AuMg4Ba2Ge3 [P-4m2]
functional: DFT (r2SCAN)
crystallographic density Dx: 5.24 g/cm3

BiRhMg3 [Pmma]
functional: DFT (r2SCAN)
crystallographic density Dx: 5.90 g/cm3

BiPd6Ca12 [Im-3]
functional: DFT (r2SCAN)
crystallographic density Dx: 4.04 g/cm3

Zn2Pd4MgY [R-3m]
functional: DFT (r2SCAN)
remark: elastically unstable
crystallographic density Dx: 8.49 g/cm3

TiSrO3 [R-3c]
functional: DFT (r2SCAN)
crystallographic density Dx: 5.11 g/cm3
experimental value: TiSrO3 (tausonite, cubic perovskite, Pm-3m): density = 5.12 g/cm³

Ga6MoHf [P4/mmm]
functional: DFT (r2SCAN)
remark: elastically unstable
crystallographic density Dx: 9.10 g/cm3

Co11Pr3B4 [P6/mmm]
functional: DFT (r2SCAN)
crystallographic density Dx: 8.32 g/cm3

Ni2CeGe2 [I4/mmm]
functional: DFT (r2SCAN)
crystallographic density Dx: 8.03 g/cm3

Mo3TiN4 [Pm-3m]
functional: DFT (r2SCAN)
crystallographic density Dx: 8.07 g/cm3

CuRuF5 [Imm2]
functional: DFT (r2SCAN)
crystallographic density Dx: 4.48 g/cm3

Nb4InTe8 [Imm2]
functional: r2SCAN+rVV10
remark: elastically unstable
crystallographic density Dx: 6.89 g/cm3

Zn3PtMg4 [P4/mmm]
functional: DFT (r2SCAN)
remark: elastically unstable
crystallographic density Dx: 6.02 g/cm3

BaBi2O6 [Fddd]
functional: DFT (r2SCAN)
remark: elastically unstable
crystallographic density Dx: 6.92 g/cm3

TaCaBa2O6 [C2/m]
functional: DFT (r2SCAN)
crystallographic density Dx: 6.39 g/cm3

CuBiLaBaO5 [P4mm]
functional: DFT (r2SCAN)
crystallographic density Dx: 7.17 g/cm3

cubic ZrMnF6 [Fm-3m]
functional: r2SCAN+U
crystallographic density Dx: 3.08 g/cm3
experimental value: density = 3.177 g/cm³ (cubic, ordered ReO3 type, X-ray density)